DFT results

Task: estimate the EV93 result for the (100) surface of LuPd2Si (space group Pnma) (7.1 Å film).
Answer: D(E) averaged from about 0.2 eV below to about 0.2 eV above EF 0.750 states/eV per atom

Q: What does r²SCAN give for a (010)-oriented Rb₂ZrCl₄Br₂ surface (space group C2/m, monoclinic) (slab thickness = 7.2 Å)?
A: The surface formation energy is 0.09 J m-2.